Computed values

Formula, Space group, Case, Functional, Result
wurtzite GaSb, P63mc, "ε = +2.4% along [11-20], all other strain components zero", GGA-PBEsol, wavenumber of the lowest-lying optical phonon at the Brillouin zone centre (negative if imaginary) 37.96 cm⁻¹
fluorite-type LuH2, -, ε_biax = -2% in the (001) plane, GGA-PBEsol, wavenumber of the lowest-lying optical phonon at the Brillouin zone centre (negative if imaginary) 1026 cm⁻¹
Cu3TeS3Cl, R3m, +2% biaxial strain in the (0001) plane, GGA-PBEsol, wavenumber of the lowest-lying optical phonon at the Brillouin zone centre (negative if imaginary) 60.85 cm⁻¹
trigonal Co8Nb2WTi, P3m1, -, SevenNet-0 (machine-learned potential), wavenumber of the lowest-lying optical phonon at the Brillouin zone centre (negative if imaginary) 58.87 cm⁻¹
trigonal C7Si5, P3m1, -, SevenNet-l3i5 (machine-learned potential), wavenumber of the lowest-lying optical phonon at the Brillouin zone centre (negative if imaginary) -40.96 cm⁻¹
trigonal Al7Cu4Ni2Co2, P3m1, -, MACE-MPA-0 (machine-learned potential), wavenumber of the lowest-lying optical phonon at the Brillouin zone centre (negative if imaginary) 65.38 cm⁻¹
KLaO2, R-3m, on the lattice of KGdO2, r²SCAN, wavenumber of the lowest-lying optical phonon at the Brillouin zone centre (negative if imaginary) 114.7 cm⁻¹
La2GaAlO6, R-3, -, MACE-MPA-0 (machine-learned potential), wavenumber of the lowest-lying optical phonon at the Brillouin zone centre (negative if imaginary) 41.67 cm⁻¹
wurtzite HgSe, P63mc, on the lattice of CdSe, SevenNet-0 (machine-learned potential), wavenumber of the lowest-lying optical phonon at the Brillouin zone centre (negative if imaginary) 15.51 cm⁻¹
CuAl2-type RhZr2, -, ε_biax = -1.5% in the (001) plane, r²SCAN, wavenumber of the lowest-lying optical phonon at the Brillouin zone centre (negative if imaginary) 96.03 cm⁻¹
trigonal Al6P5As, P3m1, ε_biax = +2% in the (0001) plane, GGA-PBEsol, wavenumber of the lowest-lying optical phonon at the Brillouin zone centre (negative if imaginary) 56.03 cm⁻¹; average ε_∞ 8.610
CsCl-type AlRu, -, "+2.4% biaxial strain parallel to (001), zero out-of-plane strain", GGA-PBE, wavenumber of the lowest-lying optical phonon at the Brillouin zone centre (negative if imaginary) 274.6 cm⁻¹
α-MoSi2, I4/mmm, "+1.5% biaxial strain in the (110) plane, other dimensions held", GGA-PBE, wavenumber of the lowest-lying optical phonon at the Brillouin zone centre (negative if imaginary) 240.6 cm⁻¹
monoclinic ordered Zr0.5Hf0.5Si2, C2/m, -, SevenNet-0 (machine-learned potential), wavenumber of the lowest-lying optical phonon at the Brillouin zone centre (negative if imaginary) 84.43 cm⁻¹
cubic SnBaO3, Pm-3m, keeping the SrSnO3 lattice, PW91, wavenumber of the lowest-lying optical phonon at the Brillouin zone centre (negative if imaginary) 136.8 cm⁻¹
monoclinic InS, C2/m, -, LDA, wavenumber of the lowest-lying optical phonon at the Brillouin zone centre (negative if imaginary) 53.09 cm⁻¹
rhombohedral ScNaF4, R-3m, -, GGA-PBE, wavenumber of the lowest-lying optical phonon at the Brillouin zone centre (negative if imaginary) 119.6 cm⁻¹
hexagonal ordered W0.5Mo0.5Se2, P-6m2, "+2.25% biaxial strain parallel to (0001), zero out-of-plane strain", PET-OMAD-S+D3(BJ) (machine-learned potential), wavenumber of the lowest-lying optical phonon at the Brillouin zone centre (negative if imaginary) 28.53 cm⁻¹
orthorhombic CaH2, Pnma, keeping the SrH2 lattice, GGA-PBEsol, wavenumber of the lowest-lying optical phonon at the Brillouin zone centre (negative if imaginary) 80.38 cm⁻¹; average ε_∞ 4.463
ZrTiO4, I-4m2, +1% uniaxial strain along [110], GGA-PBEsol, wavenumber of the lowest-lying optical phonon at the Brillouin zone centre (negative if imaginary) -147.7 cm⁻¹
hexagonal diamond Si, P63/mmc, -, LDA, wavenumber of the lowest-lying optical phonon at the Brillouin zone centre (negative if imaginary) 95.43 cm⁻¹
CuAu-ordered InCuSe2, -, P = 2 GPa, GGA-PBEsol, wavenumber of the lowest-lying optical phonon at the Brillouin zone centre (negative if imaginary) 33.81 cm⁻¹
trigonal AgLiB2C2, P-3m1, -, r²SCAN, wavenumber of the lowest-lying optical phonon at the Brillouin zone centre (negative if imaginary) -93.51 cm⁻¹
trigonal ordered Si0.5Ge0.5, P-3m1, ε_biax = -1.2% in the (0001) plane, GGA-PBEsol, wavenumber of the lowest-lying optical phonon at the Brillouin zone centre (negative if imaginary) 52.24 cm⁻¹
monoclinic ordered Sc0.5In1.5BN3, Cm, -, PET-OMat-S (machine-learned potential), wavenumber of the lowest-lying optical phonon at the Brillouin zone centre (negative if imaginary) -456.8 cm⁻¹
Pb2AlNbO6, P4/mmm, -, GGA-PBEsol, wavenumber of the lowest-lying optical phonon at the Brillouin zone centre (negative if imaginary) -89.55 cm⁻¹
tetragonal ordered AlAs0.5Sb0.5, P-4m2, -, GGA-PBE, wavenumber of the lowest-lying optical phonon at the Brillouin zone centre (negative if imaginary) 58.20 cm⁻¹
trigonal Si6GeSn5, P3m1, -, GGA-PBE, wavenumber of the lowest-lying optical phonon at the Brillouin zone centre (negative if imaginary) 35.70 cm⁻¹
cubic ZrSrO3, Pm-3m, P = 5 GPa, r²SCAN, wavenumber of the lowest-lying optical phonon at the Brillouin zone centre (negative if imaginary) -53.52 cm⁻¹
TiSnS4, P-3m1, +0.8% biaxial strain in the (0001) plane, PBE+D3(BJ), wavenumber of the lowest-lying optical phonon at the Brillouin zone centre (negative if imaginary) 30.19 cm⁻¹
Al2SeS, P3m1, +0.8% biaxial strain in the (0001) plane, PBE+D3(BJ), wavenumber of the lowest-lying optical phonon at the Brillouin zone centre (negative if imaginary) 24.15 cm⁻¹
CdZn4S5, I-4m2, -, LDA, wavenumber of the lowest-lying optical phonon at the Brillouin zone centre (negative if imaginary) 52.25 cm⁻¹